Calculated properties

DFT (PBEsol) predicts that monoclinic (P21/c) HfO2 with Na on 6.25% of the cation sites and compensating vacancies on 4.69% of the O sites (stress-free, one quasi-random Hf30Na2O61 cell) (remark: not checked against measurements) has a mean optical permittivity of 4.74. r2SCAN meta-GGA gives the 14 O atoms (those within 4 Å of the defect) at an O vacancy (charge 0; the missing O was bonded to 3 Ga; nearest metals Ga at 1.6 Å, Ga at 1.7 Å, Ga at 2.1 Å, Zn at 2.8 Å and Ga at 3.0 Å) in amorphous ternary oxide containing gallium and zinc in a mole ratio of 5 to 1 (remark: not checked against measurements; a learned potential made the glass) a mean initial-state O 1s binding-energy shift (relative to the same atoms without the defect) of -0.07 eV. r²SCAN ΔSCF on HSE06 geometries gives an O atom (bonded to 3 Si at 1.77 to 1.87 Å; 0.7 Å from the defect's centre; 3.2 Å into the amorphous Si2N2O from the interface) at an N vacancy (charge +1; 2.7 Å into the amorphous Si2N2O from the interface) in a stack of Si2N2O/Si(001) interface (remark: atoms' shifts narrowly missed their lab check; one small model of the interface; atoms move off their sites) a core-level O 1s binding-energy shift (relative to the same atom without the defect) of 2.05 eV. r²SCAN+rVV10 predicts that the band of the Mo-C stretch of C bonded to Mo and O (one mode per cell) at the reacting site after the step Mo(CO)6 → Mo(CO)5* + CO* on Al(111) with no preadsorbed species (cell covering 1.1 square nanometres) (remark: not checked against measurements; the product may have lower forms) has an infrared intensity (per cell, field normal to the surface) of 1.4 km/mol. ωB97M-V//ωB97X-D3(BJ) gives the gas-phase oxygen transfer NbHCp2 + N2O → NbH(O)Cp2 + N2 (remark: this method missed its lab check on transition metals' reaction enthalpies) a reaction enthalpy at 298 K of -416.6 kJ/mol, a Gibbs energy of reaction at 100 °C and 1 bar of -415.1 kJ/mol, a Gibbs energy of reaction at 200 °C and 1 bar of -414.7 kJ/mol, a Gibbs energy of reaction at 300 °C and 1 bar of -414.4 kJ/mol and a Gibbs energy of reaction at 400 °C and 1 bar of -414.0 kJ/mol. r2SCAN meta-GGA gives F-43m InP with [Al_In] = 1.2×10²¹ cm⁻³ (6.25% of In sites) (ordered neutral dopants, r2SCAN+rVV10 lattice parameters of the pristine host, spin-orbit coupling neglected) (remark: not checked against measurements) a shift of the valence band edge on doping (aligned at the host's cores) of -0.045 eV, a spectral weight kept by the valence band edge of 97 %, a share of the valence band edge on Al of 0.6 %, a shift of the conduction band edge on doping (aligned at the host's cores) of 0.019 eV, a spectral weight kept by the conduction band edge of 100 % and a share of the conduction band edge on Al of 1.5 %. r²SCAN+rVV10 predicts that t-KNbO3(001) (space group P4mm) between Ir-terminated IrAl(001) electrodes in short circuit (16 cation planes thick, ending in NbO2 below and KO above, CsCl-type IrAl strained to fit the film, abrupt single-domain model, polarized toward the top interface, reached by spontaneous reversal from the opposite polarity, planes counted from the interface that the polarization points away from) (remark: not checked against measurements; the electrode is strained by up to 6.1%) has a density of states at the Fermi level in cation plane 1 of 0.34 per eV per cation, a density of states at the Fermi level in cation plane 2 of 0.0051 per eV per cation, a density of states at the Fermi level in cation plane 3 of 0.023 per eV per cation, a density of states at the Fermi level in cation plane 4 of 0.00045 per eV per cation, a density of states at the Fermi level in cation plane 5 of 0.0032 per eV per cation and a density of states at the Fermi level in cation plane 6 of 5.7e-05 per eV per cation. r²SCAN on HSE06 geometries predicts that Zr on Hf's site next to interstitial Cu in monoclinic HfO2 (P21/c) (charge 0, spin 1/2, about C1 symmetry, nucleus: Zr with 7 O at 2.10 to 2.32 Å and 1 Cu at 2.55 Å, part of the defect and with the most spin) (remark: this charge is never the stable one) has a net spin on the atom (in its Voronoi cell) of 0.235 electrons. PBE0-D3(BJ)/SMD//B3LYP-D4 gives the oxidation of the Si–H bond in the SiGe cluster model Si(GeH3)(SiH3)2–H by H2O2 in aqueous solution (1 M etchant, +3 explicit H2O, multi-step oxidation) (remark: this method missed its lab check) a Gibbs energy barrier at 25 °C (largest rise from the reactants or any minimum reached first) of 131.7 kJ/mol and a log10 of the Eyring rate per bond in s⁻¹ (25 °C, 1 mol/L of etchant) of -10.3. HISS predicts that N at the O position neighboring the In vacancy in cubic indium oxide (6-fold O-coordinated In site, mean distance 2.19 Å, total magnetic moment 0 μB for q = +2 and 1 μB for q = +1) (remark: it has rearranged away from the named sites; one charge is never the lowest (negative U); the host also self-traps holes; such values missed their lab check) has an emission width at 0 K (hole capture at charge +1) of 0.60 eV. r²SCAN ΔSCF on r²SCAN+rVV10 geometries gives a C atom (in C6H14NSi; bonded to 3 H and C; one of 4 alike) of reacted SiH3(NiPr2) (split into C6H14NSi (on Ta) and 3 × H (on Ta)) on bare Ta(110) (coverage 0.81 per nm²) (remark: not checked against measurements; other products may be lower) an initial-state part of the C 1s shift (relative to C bonded to 3 H and C in gaseous SiH3(NiPr2), after adding the adsorbate-free surface's work function) of 0.66 eV. LAK on r²SCAN geometries gives a Ga atom (bonded to 4 O; to 5 O without the defect; 2.19 Å from the defect) at an O vacancy with one H 4.1 Å away (charge +1; as H on metal; the missing O was bonded to 3 Ga; the metals nearest to the vacant site are Ga at 2.2 Å, Ga at 2.6 Å, Ga at 2.9 Å, Ga at 3.1 Å and Ga at 3.1 Å) in amorphous In-Ga oxide (In:Ga = 1:5) (remark: such values missed their lab check; a learned potential made the glass) a quadrupole coupling C_Q of ⁷¹Ga of -16.0 MHz.